AlPS4 (space group I-4) / r²SCAN / energy separation ΔE to the next valence band 0.34 eV
C₈H₁₄ClN₃O₄S (space group P2₁, No. 4) / r2SCAN+rVV10 / energy separation ΔE to the next valence band 0.00 eV